Simulation summary

the reaction HCO* → CH* + O* on Al/Ir-terminated IrAl(110) by harmonic transition-state theory on optB88-vdW//rev-vdW-DF2 (remark: the same calculation in rev-vdW-DF2 missed its lab check on barriers) → decadic logarithm of the forward rate coefficient in s⁻¹ at 200 °C 1.4, decadic logarithm of the forward rate coefficient in s⁻¹ at 300 °C 3.4, decadic logarithm of the forward rate coefficient in s⁻¹ at 400 °C 4.8, 300 °C reverse rate constant per site at unit coverages, log10(k/s⁻¹) 2.9